{"compound": "GaBa2SbO6", "space_group": "Fm-3m, No. 225", "method": "DFT (r2SCAN)", "conduction-band density of states effective mass [m_e]": 0.18, "m*e along the lightest axis [m_e]": 0.19, "maximum directional electron effective mass [m_e]": 0.19, "vertical energy gap from the conduction band edge to the next band up [eV]": 4.63, "DOS effective mass md* for holes [m_e]": 6.41, "smallest principal effective mass of holes [m_e]": 1.90}
{"compound": "In3AsSe2Br2", "space_group": "Imm2", "method": "r²SCAN+rVV10", "conduction-band density of states effective mass [m_e]": 0.21, "m*e along the lightest axis [m_e]": 0.18, "maximum directional electron effective mass [m_e]": 0.26, "vertical energy gap from the conduction band edge to the next band up [eV]": 1.52, "DOS effective mass md* for holes [m_e]": 1.23, "smallest principal effective mass of holes [m_e]": 0.33}